Simulation summary

ωB97M-V/SMD//B3LYP-D4 predicts that the attack of HF(aq) that breaks the Si–N bond of SiH(OH)₂-NHSiH₃ (a cluster representing silicon nitride) (3 additional explicit H₂O, etchant at 1 mol L⁻¹, associative reaction path) (remark: this method missed its lab check) has a ΔG_RC relative to isolated reactants (T = 25 °C) of 23.2 kJ mol⁻¹, a ΔG_TS1 relative to the sum of the isolated reactants (Si–F bond making, T = 25 °C) of 47.4 kJ mol⁻¹, a Gibbs free energy of the intermediate (adduct) relative to the separated reactants at 25 °C of -17.1 kJ mol⁻¹, a ΔG‡(TS2) with respect to the separated reactants for Si–N bond scission at 25 °C of -13.2 kJ mol⁻¹ and a ΔG of the product complex vs. separated reactants (25 °C) of -37.5 kJ mol⁻¹.

r2SCAN gives an O atom (bonded to 1 In and 2 Ga at 1.85 to 2.14 Å) in a-InGaZnO (In:Ga:Zn = 1:2:1) (sample 4, generated by quenching, no defect introduced) (remark: such values missed their lab check; a learned potential made the glass) a ¹⁷O quadrupole coupling constant (C_Q) of 4.83 MHz and an EFG asymmetry parameter η of 0.49.

r2SCAN+rVV10 gives the etch step (*O)3SiF + H2O(g) → (*O)2SiF(OH) + *OH (H2O breaking the Si-O back bond) on low-cristobalite SiO₂(101) surface with 4.9 F per 100 Å² (supercell cross-section 1.63 nm²) a length of the new silicon–oxygen bond in the reaction product of 1.63 Å and a length of the new oxygen–hydrogen bond in the reaction product of 0.97 Å.

DD-RSH-CAM gives interstitial Cr in HfO2 in Pca21 (remark: a lower state may be missing; this method missed its lab check on levels) a ZPL (h⁺ capture at q = +2) of 4.57 eV, a reorganisation energy λ for hole capture by a centre of charge +2 of 2.55 eV, an average phonon energy ⟨ħω⟩ for hole trapping at a defect of charge +2 of 51 meV, a classical barrier height E_b for nonradiative h⁺ capture at q = +2 of 0.40 eV, an emission maximum assuming radiative hole capture by a center of charge +2 of 2.02 eV and an emission bandwidth at 300 K for hole capture by a center of charge +2 of 0.98 eV.

transition-state theory with Eckart tunneling on CCSD(T)//ωB97X-D3(BJ) predicts that the gas-phase oxidative addition Rh(C2H4)Cp + CH4 → RhH(C2H4)(CH3)Cp (remark: the same calculation in ωB97M-V missed its lab check on rates; may be far slower at low pressure; its basis overbinds saddles with such heavy atoms, so the barrier is probably too low) has a log10 k_HPL at 100 °C (k in cm³/molecule/s) of -12.1, a log10 k_HPL at 200 °C (k in cm³/molecule/s) of -12.3, a log10 k_HPL at 300 °C (k in cm³/molecule/s) of -12.4 and a log10 k_HPL at 400 °C (k in cm³/molecule/s) of -12.4.

PBEsol gives Hf₀.₅Zr₀.₅O₂ (polar orthorhombic, No. 29) doped with Lu and Ta on 6.25% and 6.25% of the cation sites respectively (zero stress, single Hf₁₄Zr₁₄Lu₂Ta₂O₆₄ SQS, homogeneous polarization switching via Pbcm, O ions crossing the cation planes) (remark: not checked against measurements) a polarisation switching barrier of 149.6 meV per formula unit, a ΔE between final and initial polarization states, E_final − E_initial, with dopants kept on their original sites of 0.1 meV per formula unit and a ½ΔP on switching, c-axis component of 66.9 μC cm⁻².

HSE06 gives interstitial C in α-Al2O3 in R-3c (charge +1, spin 1/2, about C1 symmetry, nucleus: O with 4 Al at 1.86 to 2.00 Å, 2.4 Å from the atom with the most spin) (remark: this charge is never the stable one) a ¹⁷O Fermi contact term of -32.3 MHz, an A_dip(¹⁷O) (A∥ = A_iso + 2A_dip) of -7.97 MHz, an electric quadrupole interaction constant eQV_zz/h of O-17 of 2.83 MHz, an EFG asymmetry parameter η of 0.11, a spin-up minus spin-down electron count in the atom's Voronoi cell of 0.050 electrons and a PAW-sphere s spin population of the atom of 0.004 electrons.

r2SCAN+rVV10 predicts that (0001)-oriented wurtzite Al₀.₇₅Sc₀.₂₅N between shorted (111)-oriented copper electrodes (8 cation planes thick, ordered alloy with zigzag chains of the rarer cation, fcc Cu strained to fit the film, abrupt single-domain model, at the interface that the polarization points toward) (remark: not checked against measurements) has a vertical distance between the outermost film cations and the electrode's surface plane of 2.40 Å, a corrugation of the electrode plane nearest the film of 0.36 Å, a Bader charge per unit area of the electrode half nearer the interface of -4.72 e/nm², an average Bader charge of the film's outermost N atoms of -2.25 e and a greatest out-of-plane protrusion of the film's N atoms past its interfacial cation layer of -0.50 Å.

HISS gives molecular N₂ at an interstitial site in a-In-Ga-O (In:Ga atomic ratio 1:5) (relative to N₂ gas with E_F at the conduction band minimum, for a void-adjacent site whose q = 0 configuration is molecular N₂ with neither N metal-bound) (remark: a learned potential made the glass; not checked against measurements; without dispersion; one site in one model) a formation energy in charge state 0 of 1.31 eV.

HSE06 gives an interstitial Ge atom in bixbyite diindium trioxide (lowest-energy structure on the migration pathway) (remark: a rival form or path lies close; not checked against measurements) a relaxation volume (charge state +2, electron reservoir at the VBM) of 16.8 Å^3 and a relaxation volume at charge +2, Fermi level at the bottom of the conduction band of 28.7 Å^3.

rev-vdW-DF2 predicts that PH₃ on θ-TaN(0001) with a full NH layer in place of the next N layer (molecularly adsorbed at 1.12 per nm²) (remark: not checked against measurements; an idealized termination) has an E_ads (negative for stable adsorption) of -0.20 eV.

B3LYP-D4/C-PCM with no outer waters gives aqueous [Au(OH)4]⁻ (square planar, singlet) a bond length R(Au–OH) of 2.002 Å.

PBEsol predicts that randomly placed Si vacancies in Pd2Si in P-62m (12.2 per 100 lattice sites, or 37% of the Si sites) (remark: the lattice partly rebuilt itself on relaxing; a cell changed shape, which a film might not allow) has a typical Si–Si NN distance of 3.49 Å, a typical nearest-neighbor distance from Si to Pd of 2.34 Å and a typical Pd–Pd NN distance of 2.69 Å.

r2SCAN gives a suspended (111)-oriented film, 3.01 nm in thickness, of ruthenium monoaluminide in Pm-3m, cubic (35 atomic layers, Al-terminated on both sides, T = 300 K, transport along [10-1]) (remark: not checked against measurements) a ballistic electrical conductance per unit width with a rigid -0.2 eV shift of the Fermi level of 39.3 G₀/nm, a ballistic electrical conductance per unit width with a rigid -0.1 eV shift of the Fermi level of 36.5 G₀/nm, a ballistic electrical conductance per unit width with a rigid +0.1 eV shift of the Fermi level of 31.9 G₀/nm and a ballistic electrical conductance per unit width with a rigid +0.2 eV shift of the Fermi level of 28.6 G₀/nm.

optB88-vdW on rev-vdW-DF2 geometries predicts that an ordered monolayer of the phosphonic acid C12H11O3P (R-PO(OH)2 → RPO3H* + ½ H2, R = biphenyl-4-yl) on pristine (100) facet of Cu (remark: not checked against measurements; a small difference, which magnifies errors; at one density or more, a proton has passed between the heads, so the equation gives their average form) has a reaction energy per additional molecule as coverage goes from 4.51 to 5.26 nm⁻² (negative if favourable) of -0.4 eV.

binary-encounter-Bethe (BEB) theory on Hartree-Fock orbitals with an ωB97M-V threshold gives gaseous AuMe3(PMe3) (name: trimethyl(trimethylphosphine)gold) (remark: not checked against measurements; Hartree-Fock's electronic state may differ from DFT's) a total electron impact ionisation cross-section at 70 eV of 26.8 Å², a total electron impact ionisation cross-section at 100 eV of 26.1 Å², a total electron impact ionisation cross-section at 200 eV of 20.7 Å², a total electron impact ionisation cross-section at 500 eV of 12.1 Å² and a total electron impact ionisation cross-section at 1000 eV of 7.36 Å².